DFT results

Within r²SCAN+U, monoclinic CoMnO12P4 (space group C2/c) is found to have a Co 3d orbital occupancy per atom of 7.2, a barycentre of the filled part of the Co 3d band referenced to the valence band edge E_v of -2.53 eV, a Mn 3d orbital occupancy per atom of 5.1, a barycentre of the filled part of the Mn 3d band referenced to the valence band edge E_v of -1.58 eV, a P 3p orbital occupancy per atom of 1.1 and a barycentre of the filled part of the P 3p band referenced to the valence band edge E_v of -6.87 eV.
SmCrTeO6 (space group P-31c) was studied in r²SCAN+U, where its Te 5p orbital occupancy per atom equals 1.2, its barycentre of the filled part of the Te 5p band referenced to the valence band edge E_v equals -6.09 eV, its O 2p orbital occupancy per atom equals 5.0 and its barycentre of the filled part of the O 2p band referenced to the valence band edge E_v equals -3.19 eV.
monoclinic AlAuCaMg (space group C2/m) was studied in r²SCAN, where its Au 5d orbital occupancy per atom equals 9.7, its band center ε_5d − E_F of occupied Au states equals -5.33 eV, its Al 3p orbital occupancy per atom equals 2.8 and its band center ε_3p − E_F of occupied Al states equals -2.68 eV.
Within r²SCAN, orthorhombic Ce2S6U (space group Immm) is found to have a S 3p orbital occupancy per atom of 4.4 and a barycentre of the filled part of the S 3p band referenced to the valence band edge E_v of -2.65 eV.
monoclinic Br6IrMg (space group C2/m) was studied in r²SCAN+rVV10, where its Ir 5d orbital occupancy per atom equals 7.4, its barycentre of the filled part of the Ir 5d band referenced to the valence band edge E_v equals -2.90 eV, its Br 4p orbital occupancy per atom equals 5.3 and its barycentre of the filled part of the Br 4p band referenced to the valence band edge E_v equals -2.27 eV.
Within r²SCAN+U+rVV10, monoclinic Cl7FMn3 (space group Cm) is found to have a Mn 3d orbital occupancy per atom of 5.1, a band center ε_3d − E_F of occupied Mn states of -3.76 eV, a Cl 3p orbital occupancy per atom of 5.5, a band center ε_3p − E_F of occupied Cl states of -2.71 eV, a F 2p orbital occupancy per atom of 5.7 and a band center ε_2p − E_F of occupied F states of -4.58 eV.
Within r²SCAN+rVV10, orthorhombic Ba2S5SnTe (space group Cmc21) is found to have a Ba 5p orbital occupancy per atom of 6.0, a band center ε_5p − E_F of occupied Ba states of -13.16 eV, a Sn 5s orbital occupancy per atom of 1.4, a band center ε_5s − E_F of occupied Sn states of -7.87 eV, a Sn 5p orbital occupancy per atom of 2.0 and a Te 5s orbital occupancy per atom of 1.9.
Within r²SCAN+rVV10, telluronevskite (Bi3Se2Te) is found to have a Bi 6s orbital occupancy per atom of 1.9, a band center ε_6s − E_F of occupied Bi states of -11.05 eV, a Bi 6p orbital occupancy per atom of 2.7, a Te 5s orbital occupancy per atom of 1.8, a band center ε_5s − E_F of occupied Te states of -11.51 eV and a Te 5p orbital occupancy per atom of 4.5.
Within r²SCAN+rVV10, monoclinic C4H4MnN8O2 (space group P21/c) is found to have a Mn 3d orbital occupancy per atom of 5.2, a barycentre of the filled part of the Mn 3d band referenced to the valence band edge E_v of -2.21 eV, a C 2p orbital occupancy per atom of 2.5, a barycentre of the filled part of the C 2p band referenced to the valence band edge E_v of -6.89 eV, an O 2p orbital occupancy per atom of 4.5 and a barycentre of the filled part of the O 2p band referenced to the valence band edge E_v of -4.72 eV.
triclinic Ga7In5 (space group P1) was studied in r²SCAN, where its In 5s orbital occupancy per atom equals 1.2, its band center ε_5s − E_F of occupied In states equals -4.71 eV, its In 5p orbital occupancy per atom equals 1.6, its band center ε_5p − E_F of occupied In states equals -3.64 eV, its Ga 4s orbital occupancy per atom equals 1.2 and its band center ε_4s − E_F of occupied Ga states equals -5.83 eV.
rhombohedral InMgNaO12S3 (space group R3c) was studied in r²SCAN, where its In 5s orbital occupancy per atom equals 0.5, its barycentre of the filled part of the In 5s band referenced to the valence band edge E_v equals -7.70 eV, its In 5p orbital occupancy per atom equals 0.8, its barycentre of the filled part of the In 5p band referenced to the valence band edge E_v equals -6.18 eV, its S 3p orbital occupancy per atom equals 1.2 and its barycentre of the filled part of the S 3p band referenced to the valence band edge E_v equals -6.19 eV.
orthorhombic AgBr4CuLi (space group Imma) was studied in r²SCAN+U+rVV10, where its Ag 4d orbital occupancy per atom equals 9.8, its band center ε_4d − E_F of occupied Ag states equals -2.79 eV, its Cu 3d orbital occupancy per atom equals 9.6, its band center ε_3d − E_F of occupied Cu states equals -3.50 eV, its Br 4p orbital occupancy per atom equals 5.5 and its band center ε_4p − E_F of occupied Br states equals -2.64 eV.
monoclinic LaMg6Y3 (space group P21/m) was studied in r²SCAN, where its La 5d orbital occupancy per atom equals 3.1, its band center ε_5d − E_F of occupied La states equals -1.19 eV, its La 4f orbital occupancy per atom equals 0.1, its band center ε_4f − E_F of occupied La states equals -0.64 eV, its Y 4d orbital occupancy per atom equals 2.6 and its band center ε_4d − E_F of occupied Y states equals -1.11 eV.
orthorhombic GaSc3Zn (space group Cmcm) was studied in r²SCAN, where its Ga 4p orbital occupancy per atom equals 2.9 and its band center ε_4p − E_F of occupied Ga states equals -2.23 eV.
monoclinic Ir2Mg3Y4 (space group P2/m) was studied in r²SCAN, where its Y 4d orbital occupancy per atom equals 2.3, its band center ε_4d − E_F of occupied Y states equals -1.89 eV, its Ir 5d orbital occupancy per atom equals 8.2 and its band center ε_5d − E_F of occupied Ir states equals -2.64 eV.
Within r²SCAN, hexagonal C2GaPTi4 (space group P-6m2) is found to have a Ti 3d orbital occupancy per atom of 2.8, a band center ε_3d − E_F of occupied Ti states of -2.45 eV, a Ga 4s orbital occupancy per atom of 1.3, a band center ε_4s − E_F of occupied Ga states of -5.80 eV, a Ga 4p orbital occupancy per atom of 2.3 and a band center ε_4p − E_F of occupied Ga states of -2.32 eV.